Computed values

ordered Cs₀.₅Rb₀.₅Cl₃ [P2/m]; r2SCAN+rVV10; mean Bader basin volume (Cs): 35.1 Å³; mean Bader basin volume (Rb): 27.9 Å³; mean Bader basin volume (Cl): 28.5 Å³
KAg4Hg3F12 [Im-3]; r²SCAN; magnetisation: 0.036 T; spin polarisation at Fermi level: -89 %
CaLa₂PtAl₃Ge₂ [Amm2]; r²SCAN; quadrupole coupling size (La): 15.8 MHz; highest NQR line (La): 3.10 MHz; field gradient Vzz (Ge): -14.7 ×10²¹ V/m²; field gradient's asymmetry (Ge): 0.27; quadrupole coupling size (Ge): 69.9 MHz; highest NQR line (Ge): 11.6 MHz
Pa2O5 [C2/c]; r2SCAN shifted to the HSE06 gap+SOC; refractive index at 589 nm (along c): 1.98; refractive index at 589 nm (along b): 2.04; refractive index at 589 nm (perpendicular to the bc plane): 2.09
KAuSe₂ [P4/mbm]; r2SCAN+rVV10 shifted to the HSE06 gap; computed onset above band gap: 0.52 eV; onset of direct absorption at 10 per μm: 2.40 eV; direct absorption at 589 nm: 0.97 per μm; efficiency of an ideal solar cell 0.5 μm thick by direct absorption: 15.7 %
B19′ ZrCu martensite; r²SCAN; mean Bader basin volume (Zr): 16.4 Å³; mean Bader basin volume (Cu): 18.5 Å³
Am(IO₃)₃ [P2₁/c]; r²SCAN; nearest neighbours (I–O): 1.80 Å; nearest neighbours (Am–O): 2.33 Å
La₂ZnGa₂ [C2/m]; r²SCAN; shear modulus: 29.9 GPa; Young's modulus: 76.1 GPa; Poisson ratio: 0.28; density: 6.51 g/cm³; hydrostatic bulk modulus: 56.0 GPa; universal anisotropy index: 1.4
CaAg10In2 [Fmmm]; r²SCAN; interband ε2 (3 eV): 3.4; interband ε2 (5 eV): 3.8
FePdPt2O6 [Cmmm]; r2SCAN+U; mean spins with what they induce (Fe): 4 μB
BaSr3Zn [Pm-3m]; r²SCAN; interband ε2 (0.5 eV): 60; interband ε2 (0.75 eV): 35; interband ε2 (1 eV): 26; interband ε2 (1.25 eV): 16; interband ε2 (1.5 eV): 12; interband ε2 (2 eV): 6.1
MnCu₈Zn₂ [P-1]; r²SCAN; nearest neighbours (Cu–Cu): 2.53 Å; nearest neighbours (Cu–Zn): 2.54 Å; nearest neighbours (Mn–Cu): 2.58 Å
K₂TiSi₆O₁₅ [P-1]; r²SCAN; elastic constant (C11): 111 GPa; elastic constant (C12): 65.8 GPa; elastic constant (C13): 31.0 GPa; elastic constant (C22): 155 GPa; elastic constant (C23): 46.6 GPa; elastic constant (C33): 133 GPa
La₆Ge₂AsTe₃ [C2/m]; r2SCAN+rVV10; states at the Fermi level per eV per atom of its element (Te 5s): 0.001; states at the Fermi level per eV per atom of its element (Te 5p): 0.045
Sc₄Bi₃ [I-43d]; r2SCAN+rVV10; electrons per atom (filled shells, Sc 3d): 1.9; band centre from the Fermi level (filled shells, Sc 3d): -1.94 eV; electrons per atom (filled shells, Bi 6s): 1.7; band centre from the Fermi level (filled shells, Bi 6s): -11.58 eV; electrons per atom (filled shells, Bi 6p): 4.0; band centre from the Fermi level (filled shells, Bi 6p): -3.18 eV
Ag₂PdF₆ [P4₂/mnm]; r²SCAN; hole mass (in the ab plane): 3.9 m_e; hole mass (along c): 9.3 m_e